crystal, space group, theory, d_min(Cu–any atom) [Å]
HfCu, No. 8, DFT (PBEsol), 2.523